Relaxed structures from a DFT study of the reaction (O)2Ta(NMe2)3* + H2O → (O)2Ta(NMe2)2(OH)* + HNMe2 (co-reactant's ligand exchange; following O-H* + Ta(NMe2)5 → O-Ta(NMe2)4* + HNMe2 and then O-H* + O-Ta(NMe2)4* → (O)2Ta(NMe2)3* + HNMe2; the grafted Ta is bonded to two O of the surface) on amorphous SiO2 with 4.1 OH per nm²

They can include metastable forms, forms that only their symmetry keeps from distorting, and reference structures, such as a clean host or a free molecule. Many lattices were held, and may come from another functional. Learned potentials proposed many of the starting structures, and made any amorphous part.

A slab (6 C, 30 H, 3 N, 61 O, 29 Si and 1 Ta atoms), relaxed in r2SCAN+rVV10 with the first 34 atoms held:
130
Lattice="12.0481 0 0 -0.1842 12.0409 0 0 0 27.5" pbc="T T F"
H 6.495 8.504 6
H 1.397 2.37 6.221
H 5.891 4.253 6.189
H 11.44 11.547 6.236
O 0.269 11.59 6.618
O 0.771 2.226 6.933
O 8.161 3.645 7.092
H 10.634 4.226 7.212
Si 6.606 3.958 7.436
Si 6.571 8.685 7.449
Si 0.771 0.764 7.654
O 7.192 10.182 7.744
H 2.94 4.14 7.884
Si 9.444 3.98 8.027
O 5.941 2.668 8.148
O 7.549 7.546 8.092
O 5.076 8.57 8.086
O 2.237 0.405 8.21
O 6.488 5.182 8.481
O 9.145 0.083 8.704
O 11.695 0.874 8.784
O 9.067 5.368 8.81
O 3.884 10.753 8.875
O 9.703 2.679 8.951
Si 7.654 6.183 8.968
Si 7.948 10.878 9
Si 3.326 0.06 9.346
Si 10.2 1.178 9.301
Si 4.285 9.267 9.312
O 8.806 9.659 9.647
O 2.968 8.441 9.835
O 6.863 11.426 10.101
O 5.329 9.28 10.562
O 2.308 11.819 10.685
Si 3.015 4.302 9.331
O 3.042 5.896 9.472
O 4.473 1.159 9.66
Si 5.359 2.512 9.657
O 4.375 3.736 9.999
O 1.794 3.618 10.15
O 7.321 6.449 10.524
Si 2.854 7.027 10.58
O 6.55 2.623 10.755
O 10.372 1.105 10.899
Si 9.176 9.478 11.223
O 1.401 6.8 11.264
O 10.65 10.038 11.489
O 11.726 3.291 11.559
O 4.122 7.049 11.608
Si 1.29 3.334 11.667
O 9.015 7.965 11.74
Si 7.105 11.512 11.709
O 9.053 3.188 11.765
Si 7.626 2.428 11.946
Si 10.459 2.365 11.924
Si 4.99 8.401 11.928
O 8.023 0.866 11.968
Si 7.688 7.056 11.972
Si 1.999 0.306 12.126
O 8.124 10.335 12.119
O 1.966 1.943 12.207
O 0.311 11.842 12.335
O 6.419 7.932 12.523
O 1.67 4.6 12.642
Si 1.142 6.149 12.732
Si 11.428 10.615 12.78
O 5.876 11.459 12.77
O 4.052 9.294 12.893
O 8.02 5.913 13.046
H 4.699 4.135 13.099
O 11.676 6.207 13.31
O 0.284 9.375 13.281
O 2.743 11.636 13.252
O 10.74 1.806 13.404
O 7.038 2.733 13.417
O 1.935 7.194 13.714
H 5.62 5.377 13.95
O 10.382 11.228 13.877
C 4.722 4.759 14.003
H 3.852 5.425 13.988
Si 3.377 10.312 13.96
Si 1.152 8.5 14.336
H 3.705 2.233 14.425
H 7.885 10.293 14.394
Si 5.929 11.393 14.427
Si 10.255 0.686 14.461
Si 8.576 5.7 14.56
O 8.686 0.967 14.715
O 9.392 4.289 14.71
Si 7.371 1.932 14.813
H 2.659 3.585 14.865
Si 11.276 6.562 14.882
O 9.682 6.859 14.882
O 2.293 9.509 14.871
O 7.102 10.417 14.941
O 4.525 10.815 14.964
O 6.167 0.856 15.056
C 3.558 3.032 15.166
N 4.709 3.915 15.204
H 8.853 3.712 15.31
O 0.074 7.874 15.374
O 7.345 5.706 15.593
H 11.19 4.56 15.666
O 11.085 0.8 15.848
O 11.721 5.347 15.859
O 7.514 2.982 15.996
H 3.357 2.58 16.137
H 3.059 5.431 16.217
H 3.407 7.175 16.168
H 10.721 1.36 16.536
Ta 6.1 4.523 16.497
H 5.246 1.869 16.739
C 3.5 6.258 16.769
N 4.891 5.997 17.1
H 5.367 8.042 17.246
O 5.23 2.56 17.426
H 8.868 4.482 17.633
H 2.909 6.413 17.683
C 5.424 7.127 17.852
H 5.955 2.343 18.027
H 6.467 6.96 18.121
N 6.885 4.485 18.356
C 8.311 4.297 18.553
H 4.843 7.301 18.77
H 8.561 3.278 18.895
H 8.683 4.999 19.313
H 5.095 4.606 19.438
C 6.161 4.439 19.606
H 6.278 3.471 20.126
H 6.527 5.21 20.3

A slab (6 C, 30 H, 3 N, 61 O, 29 Si and 1 Ta atoms), relaxed in r2SCAN+rVV10 with the first 34 atoms held:
130
Lattice="12.0481 0 0 -0.1842 12.0409 0 0 0 27.5" pbc="T T F"
H 6.495 8.504 6
H 1.397 2.37 6.221
H 5.891 4.253 6.189
H 11.44 11.547 6.236
O 0.269 11.59 6.618
O 0.771 2.226 6.933
O 8.161 3.645 7.092
H 10.634 4.226 7.212
Si 6.606 3.958 7.436
Si 6.571 8.685 7.449
Si 0.771 0.764 7.654
O 7.192 10.182 7.744
H 2.94 4.14 7.884
Si 9.444 3.98 8.027
O 5.941 2.668 8.148
O 7.549 7.546 8.092
O 5.076 8.57 8.086
O 2.237 0.405 8.21
O 6.488 5.182 8.481
O 9.145 0.083 8.704
O 11.695 0.874 8.784
O 9.067 5.368 8.81
O 3.884 10.753 8.875
O 9.703 2.679 8.951
Si 7.654 6.183 8.968
Si 7.948 10.878 9
Si 3.326 0.06 9.346
Si 10.2 1.178 9.301
Si 4.285 9.267 9.312
O 8.806 9.659 9.647
O 2.968 8.441 9.835
O 6.863 11.426 10.101
O 5.329 9.28 10.562
O 2.308 11.819 10.685
Si 3.018 4.299 9.331
O 3.034 5.895 9.471
O 4.472 1.161 9.658
Si 5.363 2.511 9.662
O 4.382 3.74 9.997
O 1.8 3.611 10.151
O 7.311 6.454 10.518
Si 2.854 7.026 10.578
O 6.54 2.608 10.78
O 10.358 1.096 10.899
Si 9.179 9.476 11.22
O 1.401 6.803 11.265
O 11.717 3.285 11.536
O 10.654 10.033 11.485
O 4.126 7.045 11.598
Si 1.281 3.327 11.662
O 9.018 7.962 11.733
Si 7.099 11.503 11.71
O 9.042 3.179 11.764
Si 10.451 2.362 11.918
Si 4.99 8.398 11.926
O 8.007 0.855 12.011
Si 7.617 2.421 11.977
Si 7.69 7.054 11.963
Si 1.997 0.3 12.129
O 8.126 10.328 12.114
O 1.955 1.938 12.208
O 0.308 11.837 12.337
O 6.421 7.927 12.523
O 1.645 4.596 12.641
Si 1.129 6.148 12.729
Si 11.416 10.619 12.782
O 5.861 11.418 12.754
H 4.789 4.386 12.93
O 4.039 9.276 12.892
O 8.041 5.896 13.015
O 11.659 6.211 13.301
O 0.266 9.378 13.299
O 2.741 11.625 13.254
O 10.745 1.814 13.398
O 7.06 2.745 13.456
O 1.916 7.189 13.721
C 4.69 4.951 13.868
H 3.729 5.471 13.859
H 5.478 5.703 13.897
O 10.352 11.237 13.858
H 4.009 2.361 14.037
Si 3.378 10.303 13.962
Si 1.14 8.5 14.343
H 7.876 10.239 14.318
Si 5.942 11.368 14.413
Si 10.277 0.697 14.467
Si 8.557 5.687 14.54
O 9.366 4.275 14.738
O 8.738 1.04 14.809
H 2.788 3.385 14.809
Si 7.369 1.938 14.862
C 3.803 2.98 14.921
Si 11.261 6.561 14.872
O 9.664 6.846 14.882
O 2.291 9.5 14.875
O 7.126 10.389 14.905
O 6.207 0.82 15.029
N 4.764 4.06 15.021
O 4.539 10.787 14.959
H 8.811 3.721 15.343
O 0.059 7.867 15.379
O 7.299 5.696 15.534
H 11.171 4.554 15.624
O 11.197 0.748 15.801
H 3.841 2.349 15.808
O 11.698 5.337 15.846
O 7.438 3 16.054
H 11.005 1.414 16.463
Ta 5.998 4.554 16.461
H 3.083 6.846 16.522
H 5.07 8.211 16.573
H 3.163 5.137 17.004
N 5.005 6.166 17.069
H 6.605 7.53 17.123
C 3.556 6.133 17.213
H 9.324 5.095 17.321
C 5.526 7.502 17.281
H 5.519 2.341 17.716
O 5.219 3.253 17.663
H 8.543 6.545 17.957
C 8.765 5.498 18.164
H 3.256 6.41 18.234
N 7.506 4.753 18.335
H 5.303 7.869 18.294
H 7.74 3.764 18.403
H 9.39 5.439 19.063
H 6.55 6.201 19.511
C 6.828 5.149 19.582
H 5.923 4.554 19.704
H 7.484 5.016 20.45

A slab (6 C, 30 H, 3 N, 61 O, 29 Si and 1 Ta atoms), relaxed in r2SCAN+rVV10 with the first 34 atoms held:
130
Lattice="12.0481 0 0 -0.1842 12.0409 0 0 0 27.5" pbc="T T F"
H 6.495 8.504 6
H 1.397 2.37 6.221
H 5.891 4.253 6.189
H 11.44 11.547 6.236
O 0.269 11.59 6.618
O 0.771 2.226 6.933
O 8.161 3.645 7.092
H 10.634 4.226 7.212
Si 6.606 3.958 7.436
Si 6.571 8.685 7.449
Si 0.771 0.764 7.654
O 7.192 10.182 7.744
H 2.94 4.14 7.884
Si 9.444 3.98 8.027
O 5.941 2.668 8.148
O 7.549 7.546 8.092
O 5.076 8.57 8.086
O 2.237 0.405 8.21
O 6.488 5.182 8.481
O 9.145 0.083 8.704
O 11.695 0.874 8.784
O 9.067 5.368 8.81
O 3.884 10.753 8.875
O 9.703 2.679 8.951
Si 7.654 6.183 8.968
Si 7.948 10.878 9
Si 3.326 0.06 9.346
Si 10.2 1.178 9.301
Si 4.285 9.267 9.312
O 8.806 9.659 9.647
O 2.968 8.441 9.835
O 6.863 11.426 10.101
O 5.329 9.28 10.562
O 2.308 11.819 10.685
Si 3.025 4.3 9.33
O 3.028 5.894 9.477
O 4.475 1.162 9.662
Si 5.367 2.512 9.662
O 4.391 3.745 9.999
O 1.814 3.592 10.143
O 7.32 6.454 10.526
Si 2.845 7.027 10.585
O 6.566 2.624 10.762
O 10.349 1.067 10.896
Si 9.184 9.486 11.225
O 1.394 6.792 11.275
O 11.741 3.255 11.52
O 10.653 10.043 11.521
O 4.121 7.046 11.603
Si 1.307 3.317 11.659
O 9.012 7.971 11.734
Si 7.093 11.5 11.709
O 9.081 3.165 11.809
Si 10.495 2.316 11.912
Si 4.972 8.409 11.927
O 7.993 0.86 12.014
Si 7.621 2.422 11.973
Si 7.669 7.088 11.969
Si 2.002 0.292 12.135
O 8.133 10.343 12.114
O 1.975 1.93 12.214
O 0.315 11.827 12.354
O 6.407 7.966 12.518
O 1.683 4.584 12.628
Si 1.157 6.134 12.749
O 5.85 11.407 12.737
Si 11.415 10.619 12.827
O 4.018 9.285 12.885
H 4.517 3.853 13.122
O 7.965 5.972 13.076
O 0.251 9.37 13.343
O 2.747 11.631 13.263
O 10.775 1.803 13.397
O 7.076 2.799 13.443
O 11.714 6.14 13.377
H 9.383 3.96 13.495
O 1.953 7.199 13.707
H 5.488 5.151 13.817
H 3.726 5.233 13.94
O 10.372 11.258 13.915
C 4.581 4.551 13.966
Si 3.378 10.306 13.971
O 9.425 4.288 14.405
Si 1.154 8.484 14.361
H 7.941 10.352 14.401
Si 5.944 11.389 14.399
Si 10.296 0.729 14.515
Si 8.617 5.698 14.545
H 3.633 2.08 14.641
O 8.738 1.078 14.785
Si 7.377 1.974 14.85
O 9.728 6.827 14.936
O 2.296 9.504 14.884
O 7.127 10.42 14.91
O 6.2 0.858 14.959
Si 11.314 6.487 14.956
O 4.55 10.793 14.955
N 4.628 3.833 15.236
H 2.585 3.334 15.346
C 3.573 2.857 15.415
O 0.121 7.815 15.41
O 7.505 5.644 15.685
O 11.155 0.87 15.866
O 11.742 5.321 15.978
O 7.351 2.995 16.073
H 11.144 4.567 16.135
H 3.259 7.155 16.139
H 5.283 8.352 16.15
H 10.901 1.653 16.393
H 3.664 2.375 16.39
Ta 6.021 4.566 16.368
H 9.129 3.205 16.632
H 3.182 5.451 16.642
N 5.115 6.321 16.692
H 6.786 7.603 16.721
C 3.666 6.41 16.835
C 5.708 7.637 16.867
O 10.05 3.22 16.976
H 6.032 1.899 17.754
H 9.965 3.311 17.93
H 3.389 6.731 17.851
H 5.498 8.032 17.873
N 5.767 3.947 18.23
C 5.961 2.552 18.622
H 5.373 5.811 19.119
H 5.112 2.225 19.237
H 6.875 2.425 19.221
C 5.52 4.77 19.404
H 4.628 4.418 19.94
H 6.366 4.715 20.105

A slab (6 C, 30 H, 3 N, 61 O, 29 Si and 1 Ta atoms), relaxed in r2SCAN+rVV10 with the first 34 atoms held:
130
Lattice="12.0481 0 0 -0.1842 12.0409 0 0 0 27.5" pbc="T T F"
H 6.495 8.504 6
H 1.397 2.37 6.221
H 5.891 4.253 6.189
H 11.44 11.547 6.236
O 0.269 11.59 6.618
O 0.771 2.226 6.933
O 8.161 3.645 7.092
H 10.634 4.226 7.212
Si 6.606 3.958 7.436
Si 6.571 8.685 7.449
Si 0.771 0.764 7.654
O 7.192 10.182 7.744
H 2.94 4.14 7.884
Si 9.444 3.98 8.027
O 5.941 2.668 8.148
O 7.549 7.546 8.092
O 5.076 8.57 8.086
O 2.237 0.405 8.21
O 6.488 5.182 8.481
O 9.145 0.083 8.704
O 11.695 0.874 8.784
O 9.067 5.368 8.81
O 3.884 10.753 8.875
O 9.703 2.679 8.951
Si 7.654 6.183 8.968
Si 7.948 10.878 9
Si 3.326 0.06 9.346
Si 10.2 1.178 9.301
Si 4.285 9.267 9.312
O 8.806 9.659 9.647
O 2.968 8.441 9.835
O 6.863 11.426 10.101
O 5.329 9.28 10.562
O 2.308 11.819 10.685
Si 3.023 4.299 9.331
O 3.026 5.893 9.476
O 4.475 1.162 9.663
Si 5.368 2.513 9.662
O 4.389 3.744 9.999
O 1.811 3.596 10.146
O 7.321 6.455 10.526
Si 2.85 7.027 10.583
O 6.566 2.631 10.762
O 10.346 1.062 10.897
Si 9.185 9.487 11.225
O 1.399 6.798 11.278
O 11.74 3.245 11.525
O 10.658 10.039 11.516
O 4.123 7.044 11.603
Si 1.304 3.313 11.661
O 9.014 7.971 11.736
Si 7.094 11.497 11.709
O 9.083 3.161 11.812
Si 10.492 2.306 11.92
Si 4.974 8.409 11.926
O 7.982 0.863 12.015
Si 7.619 2.426 11.976
Si 7.67 7.089 11.969
Si 2.004 0.293 12.136
O 8.14 10.347 12.111
O 1.98 1.931 12.215
O 0.316 11.83 12.354
O 6.407 7.966 12.519
O 1.673 4.584 12.631
Si 1.157 6.134 12.744
O 5.85 11.39 12.736
Si 11.411 10.625 12.822
O 4.008 9.279 12.88
H 4.476 3.836 13.147
O 7.965 5.97 13.074
O 0.255 9.374 13.333
O 2.749 11.631 13.264
O 10.771 1.796 13.405
O 7.081 2.81 13.445
O 11.702 6.148 13.358
H 9.393 3.945 13.51
O 1.939 7.192 13.721
H 5.464 5.136 13.814
O 10.365 11.253 13.908
C 4.558 4.541 13.985
H 3.705 5.226 13.966
Si 3.384 10.307 13.968
O 9.454 4.304 14.407
Si 1.157 8.499 14.355
Si 5.948 11.384 14.398
Si 10.291 0.723 14.53
Si 8.614 5.692 14.543
H 7.991 10.44 14.497
H 3.643 2.064 14.683
O 8.723 1.061 14.77
Si 7.372 1.97 14.848
O 6.187 0.859 14.938
Si 11.301 6.526 14.912
O 9.72 6.836 14.93
O 2.301 9.505 14.884
O 7.127 10.417 14.921
O 4.558 10.78 14.952
N 4.625 3.832 15.258
C 3.581 2.848 15.45
H 2.586 3.312 15.381
O 0.106 7.841 15.406
O 7.51 5.637 15.685
O 11.129 0.847 15.885
O 11.719 5.297 15.907
O 7.332 2.979 16.075
H 5.257 8.338 16.063
H 3.252 7.105 16.196
H 10.837 1.619 16.437
H 3.681 2.374 16.429
Ta 6.037 4.551 16.384
H 10.517 3.75 16.493
H 6.794 7.635 16.603
H 0.172 5.557 16.685
N 5.148 6.327 16.691
H 9.18 3.059 16.779
H 3.241 5.42 16.776
C 5.723 7.658 16.79
C 3.71 6.399 16.904
O 10.118 3.057 17.043
H 5.993 1.91 17.784
H 5.549 8.091 17.787
H 3.477 6.759 17.918
N 5.78 3.966 18.25
C 5.957 2.57 18.65
H 5.496 5.853 19.13
H 6.885 2.434 19.222
H 5.116 2.264 19.285
C 5.618 4.811 19.423
H 4.74 4.498 20.004
H 6.494 4.732 20.082

A slab (6 C, 30 H, 3 N, 61 O, 29 Si and 1 Ta atoms), relaxed in r2SCAN+rVV10 with the first 34 atoms held:
130
Lattice="12.0481 0 0 -0.1842 12.0409 0 0 0 27.5" pbc="T T F"
H 6.495 8.504 6
H 1.397 2.37 6.221
H 5.891 4.253 6.189
H 11.44 11.547 6.236
O 0.269 11.59 6.618
O 0.771 2.226 6.933
O 8.161 3.645 7.092
H 10.634 4.226 7.212
Si 6.606 3.958 7.436
Si 6.571 8.685 7.449
Si 0.771 0.764 7.654
O 7.192 10.182 7.744
H 2.94 4.14 7.884
Si 9.444 3.98 8.027
O 5.941 2.668 8.148
O 7.549 7.546 8.092
O 5.076 8.57 8.086
O 2.237 0.405 8.21
O 6.488 5.182 8.481
O 9.145 0.083 8.704
O 11.695 0.874 8.784
O 9.067 5.368 8.81
O 3.884 10.753 8.875
O 9.703 2.679 8.951
Si 7.654 6.183 8.968
Si 7.948 10.878 9
Si 3.326 0.06 9.346
Si 10.2 1.178 9.301
Si 4.285 9.267 9.312
O 8.806 9.659 9.647
O 2.968 8.441 9.835
O 6.863 11.426 10.101
O 5.329 9.28 10.562
O 2.308 11.819 10.685
Si 3.029 4.3 9.33
O 3.036 5.895 9.467
O 4.475 1.162 9.662
Si 5.371 2.511 9.668
O 4.394 3.745 9.997
O 1.817 3.602 10.152
O 7.306 6.466 10.514
Si 2.856 7.024 10.578
O 6.554 2.618 10.791
O 10.34 1.066 10.899
Si 9.18 9.478 11.221
O 1.404 6.792 11.265
O 11.735 3.249 11.515
O 10.653 10.037 11.498
O 4.131 7.042 11.593
Si 1.302 3.317 11.663
O 9.013 7.966 11.733
Si 7.086 11.492 11.71
O 9.068 3.157 11.828
Si 10.485 2.319 11.91
Si 4.978 8.404 11.927
O 7.979 0.851 12.035
Si 7.607 2.415 12.009
Si 7.673 7.074 11.96
Si 1.998 0.291 12.134
O 8.131 10.335 12.114
O 1.969 1.929 12.215
O 0.302 11.837 12.338
O 6.416 7.959 12.521
O 1.65 4.586 12.641
Si 1.129 6.138 12.73
O 5.838 11.376 12.73
Si 11.413 10.619 12.799
O 4.007 9.264 12.887
O 7.993 5.921 13.016
H 4.854 4.494 13.151
O 11.655 6.19 13.295
O 0.256 9.378 13.32
O 2.725 11.61 13.263
O 10.772 1.817 13.405
O 7.103 2.782 13.496
H 9.367 3.868 13.599
O 1.911 7.184 13.718
O 10.358 11.242 13.886
H 3.81 5.657 13.991
Si 3.364 10.287 13.972
C 4.761 5.116 14.054
H 5.571 5.842 14.058
H 3.768 2.715 14.302
H 7.841 10.194 14.266
Si 1.128 8.481 14.355
Si 5.934 11.358 14.393
Si 10.295 0.715 14.488
O 9.434 4.284 14.47
Si 8.545 5.665 14.528
O 8.754 1.035 14.814
Si 7.388 1.937 14.9
Si 11.246 6.515 14.873
O 9.655 6.814 14.92
O 2.275 9.488 14.888
O 7.13 10.393 14.885
O 6.209 0.819 14.96
O 4.536 10.774 14.953
C 3.697 3.323 15.215
H 2.723 3.833 15.198
N 4.786 4.293 15.255
O 0.044 7.832 15.375
H 11.274 4.464 15.62
O 7.365 5.612 15.581
O 11.244 0.942 15.783
O 11.706 5.299 15.844
H 4.645 6.938 16.021
H 3.742 2.657 16.075
O 7.369 2.893 16.162
H 11.265 0.265 16.463
Ta 6.128 4.442 16.681
C 4.931 7.185 17.046
H 5.64 8.026 17.001
H 8.54 3.841 17.57
H 4.03 7.53 17.574
N 5.514 6.035 17.719
H 8.535 5.369 17.787
H 6.716 1.569 17.888
N 5.333 3.15 17.996
O 8.08 4.556 18.044
H 5.034 1.065 18.133
C 5.786 1.826 18.389
H 3.743 4.457 18.475
H 3.353 2.729 18.576
C 4.134 3.481 18.76
C 5.812 6.326 19.105
H 6.546 7.142 19.2
H 5.939 1.78 19.477
H 6.214 5.444 19.608
H 4.905 6.646 19.639
H 4.337 3.478 19.841

A slab (6 C, 30 H, 3 N, 61 O, 29 Si and 1 Ta atoms), relaxed in r2SCAN+rVV10 with the first 34 atoms held:
130
Lattice="12.0481 0 0 -0.1842 12.0409 0 0 0 27.5" pbc="T T F"
H 6.495 8.504 6
H 1.397 2.37 6.221
H 5.891 4.253 6.189
H 11.44 11.547 6.236
O 0.269 11.59 6.618
O 0.771 2.226 6.933
O 8.161 3.645 7.092
H 10.634 4.226 7.212
Si 6.606 3.958 7.436
Si 6.571 8.685 7.449
Si 0.771 0.764 7.654
O 7.192 10.182 7.744
H 2.94 4.14 7.884
Si 9.444 3.98 8.027
O 5.941 2.668 8.148
O 7.549 7.546 8.092
O 5.076 8.57 8.086
O 2.237 0.405 8.21
O 6.488 5.182 8.481
O 9.145 0.083 8.704
O 11.695 0.874 8.784
O 9.067 5.368 8.81
O 3.884 10.753 8.875
O 9.703 2.679 8.951
Si 7.654 6.183 8.968
Si 7.948 10.878 9
Si 3.326 0.06 9.346
Si 10.2 1.178 9.301
Si 4.285 9.267 9.312
O 8.806 9.659 9.647
O 2.968 8.441 9.835
O 6.863 11.426 10.101
O 5.329 9.28 10.562
O 2.308 11.819 10.685
Si 3.017 4.3 9.328
O 3.043 5.895 9.458
O 4.472 1.16 9.658
Si 5.359 2.511 9.659
O 4.376 3.737 9.999
O 1.796 3.617 10.149
O 7.325 6.45 10.527
Si 2.859 7.022 10.569
O 6.536 2.613 10.772
O 10.347 1.091 10.9
O 1.404 6.79 11.248
Si 9.179 9.482 11.224
O 11.717 3.277 11.536
O 10.649 10.045 11.502
O 4.128 7.035 11.594
O 9.038 3.173 11.739
Si 1.28 3.324 11.659
O 9.013 7.97 11.746
Si 7.089 11.501 11.707
Si 10.446 2.36 11.918
Si 4.982 8.397 11.923
O 7.969 0.862 12.041
Si 7.61 2.434 11.972
Si 7.685 7.062 11.977
Si 1.997 0.3 12.13
O 8.13 10.341 12.115
O 1.963 1.939 12.208
O 0.31 11.839 12.35
O 6.411 7.934 12.525
O 1.655 4.591 12.64
Si 1.143 6.146 12.717
O 5.837 11.372 12.723
Si 11.406 10.631 12.804
O 4.014 9.267 12.879
H 4.564 3.909 13.077
O 8.011 5.928 13.063
O 11.678 6.197 13.296
O 0.25 9.383 13.316
O 2.746 11.632 13.256
O 10.743 1.809 13.394
O 7.05 2.799 13.443
O 1.927 7.2 13.697
H 5.487 5.214 13.825
C 4.585 4.596 13.931
H 3.721 5.265 13.885
O 10.353 11.255 13.889
Si 3.374 10.299 13.956
Si 1.141 8.499 14.339
H 7.892 10.264 14.313
O 9.472 4.242 14.441
Si 5.935 11.359 14.381
Si 10.271 0.721 14.495
H 3.664 2.1 14.536
Si 8.635 5.638 14.535
O 8.724 1.083 14.81
Si 7.345 1.953 14.828
O 6.179 0.83 14.934
Si 11.311 6.523 14.877
O 9.721 6.803 14.928
O 2.286 9.505 14.872
O 7.135 10.41 14.892
O 4.545 10.766 14.948
H 2.567 3.32 15.218
N 4.597 3.863 15.194
C 3.56 2.861 15.32
H 9.607 3.816 15.311
O 0.086 7.845 15.384
H 11.577 4.439 15.57
O 7.499 5.596 15.659
O 11.147 0.837 15.844
O 11.84 5.324 15.843
O 7.288 2.952 16.074
H 3.368 7.337 16.074
H 3.627 2.367 16.291
Ta 5.983 4.562 16.347
H 5.502 8.343 16.282
H 3.128 5.603 16.399
H 10.833 1.526 16.453
N 5.099 6.315 16.698
C 3.654 6.502 16.726
H 8.817 2.99 16.862
O 9.802 3.085 16.947
H 6.852 7.448 17.001
C 5.77 7.568 17.013
H 9.964 3.761 17.613
H 3.307 6.75 17.741
H 6.206 1.872 17.8
H 5.464 7.938 18.003
N 5.725 3.897 18.201
C 6.013 2.532 18.642
H 5.132 5.727 19.063
H 5.153 2.142 19.204
H 6.882 2.507 19.315
C 5.336 4.698 19.354
H 4.437 4.279 19.828
H 6.132 4.698 20.113

A slab (6 C, 28 H, 3 N, 60 O, 29 Si and 1 Ta atoms), relaxed in r2SCAN+rVV10 with the first 34 atoms held:
127
Lattice="12.0481 0 0 -0.1842 12.0409 0 0 0 27.5" pbc="T T F"
H 6.495 8.504 6
H 1.397 2.37 6.221
H 5.891 4.253 6.189
H 11.44 11.547 6.236
O 0.269 11.59 6.618
O 0.771 2.226 6.933
O 8.161 3.645 7.092
H 10.634 4.226 7.212
Si 6.606 3.958 7.436
Si 6.571 8.685 7.449
Si 0.771 0.764 7.654
O 7.192 10.182 7.744
H 2.94 4.14 7.884
Si 9.444 3.98 8.027
O 5.941 2.668 8.148
O 7.549 7.546 8.092
O 5.076 8.57 8.086
O 2.237 0.405 8.21
O 6.488 5.182 8.481
O 9.145 0.083 8.704
O 11.695 0.874 8.784
O 9.067 5.368 8.81
O 3.884 10.753 8.875
O 9.703 2.679 8.951
Si 7.654 6.183 8.968
Si 7.948 10.878 9
Si 3.326 0.06 9.346
Si 10.2 1.178 9.301
Si 4.285 9.267 9.312
O 8.806 9.659 9.647
O 2.968 8.441 9.835
O 6.863 11.426 10.101
O 5.329 9.28 10.562
O 2.308 11.819 10.685
Si 3.021 4.302 9.329
O 3.051 5.897 9.462
O 4.472 1.158 9.657
Si 5.361 2.509 9.657
O 4.38 3.736 10
O 1.8 3.621 10.15
O 7.325 6.445 10.528
Si 2.857 7.023 10.572
O 6.551 2.604 10.755
O 10.354 1.096 10.9
O 1.4 6.792 11.245
Si 9.175 9.477 11.224
O 11.72 3.282 11.531
O 10.644 10.046 11.499
O 4.124 7.041 11.601
Si 1.283 3.333 11.661
O 9.014 7.964 11.742
Si 7.094 11.506 11.708
O 9.044 3.183 11.754
Si 10.452 2.364 11.916
Si 4.987 8.397 11.925
O 7.999 0.859 12.023
Si 7.619 2.428 11.957
Si 7.689 7.053 11.977
Si 1.995 0.306 12.127
O 8.117 10.329 12.115
O 1.964 1.945 12.206
O 0.305 11.85 12.344
O 6.416 7.928 12.524
O 1.644 4.601 12.64
Si 1.131 6.156 12.718
O 5.847 11.416 12.737
Si 11.4 10.641 12.796
O 4.034 9.28 12.885
H 4.496 3.849 13.066
O 8.022 5.917 13.061
O 11.667 6.222 13.297
O 0.244 9.402 13.323
O 2.742 11.635 13.252
O 10.738 1.829 13.401
O 7.034 2.779 13.418
O 1.923 7.214 13.688
H 5.464 5.147 13.764
C 4.551 4.554 13.905
H 3.701 5.24 13.863
O 10.332 11.272 13.863
Si 3.378 10.309 13.955
Si 1.142 8.511 14.337
H 7.851 10.233 14.277
Si 5.934 11.388 14.396
Si 10.247 0.73 14.479
H 3.602 2.082 14.594
Si 8.58 5.714 14.58
O 9.373 4.285 14.732
O 8.712 1.107 14.816
Si 7.327 1.976 14.828
Si 11.289 6.557 14.878
O 9.7 6.863 14.885
O 2.292 9.512 14.868
O 7.146 10.451 14.898
O 6.171 0.851 14.983
O 4.541 10.793 14.95
N 4.579 3.847 15.182
H 2.537 3.337 15.27
C 3.528 2.867 15.358
H 8.85 3.749 15.369
O 0.092 7.859 15.386
H 11.191 4.549 15.648
O 7.38 5.747 15.634
O 11.146 0.794 15.825
O 11.74 5.326 15.831
O 7.329 3.064 15.995
H 3.111 7.087 16.169
H 5.097 8.361 16.208
H 3.612 2.399 16.34
Ta 5.944 4.599 16.33
H 10.847 1.365 16.535
H 3.093 5.385 16.681
N 4.996 6.316 16.707
H 6.632 7.642 16.732
C 3.548 6.36 16.866
C 5.557 7.644 16.901
H 6.021 1.885 17.632
H 3.271 6.677 17.882
H 5.358 8.011 17.92
N 5.673 3.91 18.163
C 5.917 2.511 18.517
H 5.072 2.135 19.108
H 6.827 2.405 19.124
H 5.199 5.725 19.112
C 5.366 4.678 19.36
H 4.468 4.281 19.852
H 6.191 4.617 20.084
